## bare m-HfO2(-111) surface, Si atom (in C3H9Si; bonded to 3 C, and to O of the surface) of the adsorbed product of the step SiMe3Cl → SiMe3* + Cl*, surface coverage 0.76 nm⁻²
HSE06 ΔSCF on r2SCAN+rVV10 geometries results
remark: its lab check passed, but had no case like this; the product may have lower forms
Si 2p3/2 core-electron binding energy (CEBE) from the adsorbate-free substrate's vacuum level on a scale anchored to one measured line: 105.82 eV

## loss of one F atom from adsorbed Al(CH3)2F to the Al/Ir-terminated IrAl(110) surface, leaving Al(CH3)2* and F*
harmonic transition-state theory on optB88-vdW//rev-vdW-DF2 results
remark: the same calculation in rev-vdW-DF2 missed its lab check on barriers
lg(k_fwd/s⁻¹) at 200 °C: 0.4
lg(k_fwd/s⁻¹) at 300 °C: 2.7
lg(k_fwd/s⁻¹) at 400 °C: 4.2
log10 of the reverse rate constant in s⁻¹ at 300 °C, per site at unit coverages: 10.2
reactive sticking coefficient at 300 °C (log10): 0.0

## wurtzite AlN co-doped with Ca (12.5% of cation sites) and Zr (12.5% of cation sites), σ = 0, monodomain, single SQS configuration, Al36Ca6Zr6N48
HSE06 hybrid DFT results
remark: not checked against measurements
piezoelectric tensor element e33: 1.99 C/m2
piezoelectric tensor element e31: -0.66 C/m2
piezoelectric tensor element e15: -0.28 C/m2
piezoelectric stress constant e31,f of a clamped thin film: -1.64 C/m2

## Si0.75Ge0.25(001)/SiO2 interface with Si0.75Ge0.25 pseudomorphically strained to Si, Si dangling bond (backed by two Si and one Ge, a centre of the Pb family) near the interface, 0.9 Å into the Si0.75Ge0.25 from interface 1, total charge 0, reaction: Si-Cl + H2O → Si-OH + HCl
HISS results
remark: one path at one site in one model; not checked against measurements
relative energy of the initial configuration (zero: neutral passivated defect alone + gaseous H2O): 0.28 eV
E(TS) w.r.t. isolated passivated site (q = 0) + gas-phase H2O: 1.00 eV
E_final − [E(isolated neutral passivated site) + E(H2O, gas)]: 0.73 eV

## In-Ga-Zn oxide (amorphous, 2:1:1 metal atomic ratio), O atom (bonded to 4 In; to 3 In without the defect; 2.98 Å from the defect) at an O vacancy holding two H (charge +2; as one H on metal and a hydroxyl; the missing O was bonded to 3 In; nearest metals In at 1.9 Å, In at 2.1 Å, In at 2.3 Å, In at 3.1 Å and Ga at 3.3 Å)
r2SCAN meta-GGA results
remark: not checked against measurements; a learned potential made the glass; without the cell's charged background, about 0.2 eV higher per unit of positive charge; with the core hole its sign may differ
O 1s binding energy shift in the initial-state approximation, relative to the O mean in the pristine film: 0.51 eV
O 1s binding energy shift without final-state effects, relative to the same atom in the absence of the defect: 0.43 eV

## bilayer InSe (parallel, AbbA BccB → AbbA CaaC sliding), -2% in-plane biaxial strain, sites labeled bottom to top, uppercase for anions and lowercase for cations
rev-vdW-DF2 results
remark: not checked against measurements; sensitive to the choice of valence shells
γDW (shear, Frenkel-Kontorova): 0.610 eV/nm
tensile domain-wall energy per unit length in the FK model: 1.036 eV/nm
domain wall (DW) width (tensile type, Frenkel-Kontorova estimate): 6.11 nm

## wurtzite zinc monoxide (P6_3mc, hexagonal), zinc vacancy complexed with interstitial hydrogen (V_Zn–H_i), charge 0, spin 1/2, about C1 symmetry, nucleus: Zn with 4 O at 1.94 to 2.00 Å, 2.0 Å from the atom with the most spin, the higher in isotropic coupling's size of 2 such
HSE06 hybrid DFT results
remark: the isotropic part lacks core polarization
isotropic hyperfine coupling constant of ⁶⁷Zn: -19.7 MHz
b(⁶⁷Zn) (hyperfine convention A∥ = a + 2b): -1.92 MHz

## H-passivated Si(001)-(2×1), reaction GeH4(g) + H* → GeH3* + H2(g) (exchange with a surface group; the molecule's Ge atom gives one of its own H atoms to the leaving group, and takes the surface's) at a surface Si atom, 2.36 nm² simulation cell
transition-state theory on HSE06-D3(BJ)//r2SCAN+rVV10 results
remark: not checked against measurements
log10 r (r in s⁻¹ per free site), from the gas phase at 1 Torr and 400 °C: -9.1
log10 r (r in s⁻¹ per free site), from the gas phase at 1 Torr and 600 °C: -5.8
log10 r (r in s⁻¹ per free site), from the gas phase at 1 Torr and 800 °C: -3.7
log10 r (r in s⁻¹ per free site), from the gas phase at 1 Torr and 1000 °C: -2.2
base-10 logarithm of the rate constant (s⁻¹) at 400 °C, with the adsorbed state as the initial state: -2.0
base-10 logarithm of the rate constant (s⁻¹) at 600 °C, with the adsorbed state as the initial state: 1.6

## β-Si3N4(10-10) with surface group densities of 4.5 nm⁻² for NH2 and 4.5 nm⁻² for NH, etch step (*N)3Si(NH2) + HF(g) → (*N)2SiF(NH2) + *NH (HF breaking the Si-N back bond, with a neighbouring group of the surface as the proton's relay), lateral cell size: 1.32 nm²
r2SCAN+rVV10 results
position of the slab's highest filled level prior to reaction, with the vacuum level set to zero: -4.84 eV
energy of the lowest unoccupied state of the initial slab, referenced to vacuum: -0.72 eV
μ⊥(products adsorbed) − μ⊥(initial surface) per cell, positive toward the vacuum: 0.06 e Å

## rhombohedral potassium copper antimonide KCu4Sb2 (R-3m, rhombohedral), r2SCAN lattice parameters and atomic positions
r2SCAN meta-GGA results
G/A (ballistic) across (0001): 0.0233 ×10¹⁵ S/m²
G/A (ballistic) across (10-10): 0.428 ×10¹⁵ S/m²
G/A (ballistic) across (11-20): 0.408 ×10¹⁵ S/m²
G/A (ballistic) across (10-11): 0.424 ×10¹⁵ S/m²

## Si2N2O glass, reaction Si-O + H2O → Si-OH + H-O of one molecule with one Si-O bond, for one 1.63 Å Si–O bond selected for low transition-state energy, attacked Si coordinated by 3 O and 1 N, leaving O by 2 Si, Si–O–Si angle 122°
PBE0-D3(BJ) on r2SCAN+rVV10 geometries results
remark: a learned potential made the glass; the attacked bond doesn't fully break
calculated Eg(Γ) at the transition state: 5.91 eV
calculated cell bandgap at the Γ point after the reaction: 5.88 eV

## amorphous In-Zn oxide (In:Zn = 1:5), Zn atom (bonded to 4 O; 3.73 Å from the defect) at an O vacancy holding one H (charge -1; as H on metal; the missing O was bonded to 4 Zn; nearest metals Zn at 1.8 Å, Zn at 1.9 Å, Zn at 2.1 Å, Zn at 2.7 Å and Zn at 3.1 Å)
r2SCAN meta-GGA results
remark: such values missed their lab check; a learned potential made the glass; it may ionize in a larger cell; metals trap two of the electrons, and in HSE06 such forms are almost never as stable as charge +1
C_Q (e²qQ/h) of ⁶⁷Zn: 12.5 MHz
quadrupole asymmetry parameter η: 0.62

## first transition state in the aqueous cleavage of the Si-N bond of Si(OSiH3)2(OH)-NHSiH3 (a cluster model of silicon oxynitride) by HF2⁻, 3 further explicit waters, etchant at 1 mol/L, associative path; at this point: Si-F forms
B3LYP-D4/C-PCM results
Si–N distance to the leaving group: 1.757 Å
magnitude of the imaginary wavenumber: 118 cm^-1
incipient Si–F bond length: 2.318 Å
angle between the forming bond and the leaving-group bond: 79 deg

## gas-phase reaction BMe2(NH2) → BMe2 + NH2
a collision-limit estimate on PBE0-D3(BJ) results
remark: not checked against measurements
log10(k∞,max/s⁻¹) at 200 °C: -41.8
log10(k∞,max/s⁻¹) at 300 °C: -31.2
log10(k∞,max/s⁻¹) at 400 °C: -23.6

## AlN(10-10)-supported Ir_6 cluster (bare support), lowest total energy among the structures sampled, no cluster-surface reaction
GGA-PBEsol results
remark: the same calculation in r2SCAN+rVV10 missed its lab check; a larger cell may hold a lower, longer shape; the flat form isn't level
Eb/n relative to isolated adatoms (positive = attractive): 1.92 eV
dissociation energy for loss of one atom as an isolated adatom: 2.96 eV
E_form per atom (vs. bulk metal): 1.94 eV
binding energy per atom relative to free atoms (positive = bound): 6.44 eV
fragmentation energy into adsorbed clusters of 4 and 2 atoms: 3.31 eV
fragmentation energy into adsorbed clusters of 3 and 3 atoms: 2.68 eV

## trigonal intermetallic Pt2Al3 (P-3m1, trigonal), random distribution of platinum vacancies, Pt-site fraction 15%, overall site fraction 6.0/100
GGA-PBEsol results
root mean square deviation (RMSD) of atomic positions from the lattice sites: 0.07 Å
largest principal strain against the perfect crystal at equal volume (in any cell, uncertain by up to 2 points): 0.4 %